First-principles data

[HSE06] Hf2Ni4ZnAl in P-3m1, Pb substituting for Al, 1 in 4: density of states within about 0.4 eV of the Fermi level = 0.458 states/eV per atom
[HSE06] HfZr3WC5 in R3m (remark: doubtful: the cells may differ in a second way, such as a distortion that only some of them made, so their differences needn't come from the stated change): density of states within about 0.4 eV of the Fermi level = 0.166 states/eV per atom
[HISS] BaCuGe3 in I4mm, La on the Ba site, 1 in every 5 substituted: density of states within about 0.4 eV of the Fermi level = 0.202 states/eV per atom
[HSE06] Ca3Mg7Ag4 in C2/m, neutral missing Ca atom (14-fold site), 42-atom supercell: density of states within about 0.4 eV of the Fermi level = 0.444 states/eV per atom
[r²SCAN] SrMg2Pt in R3m, In on the Mg site (site 2 of 2), dopant: In, 12.5%: density of states within about 0.4 eV of the Fermi level = 0.509 states/eV per atom
[vdW-DF3-opt2] 1T-NbS2 in P-3m1, C substituting for S, 5.56% C: density of states within about 0.4 eV of the Fermi level = 0.498 states/eV per atom
[MS0] Hf3Si2 in P4/mbm, Ru substituting for Hf (4-fold site), 1 in 24: density of states within about 0.4 eV of the Fermi level = 0.606 states/eV per atom
[r²SCAN] V3AlN in Cmcm: density of states within about 0.4 eV of the Fermi level = 0.778 states/eV per atom, shear modulus (Hill average) = 78.22 GPa, Young's modulus (Hill average) = 206.6 GPa, Poisson's ratio (Hill average) = 0.321, longitudinal speed of sound in a polycrystal = 7.407 km/s, transverse speed of sound in a polycrystal = 3.806 km/s